When Eu2I3Cl (space group Pmc21) is calculated with r2SCAN+rVV10, the theoretical density is 6.03 g/cm³, the E<sub>compound</sub> − E<sub>competing</sub> phases is 29 meV atom⁻¹ and the E<sub>coh</sub> is 3.83 eV/atom.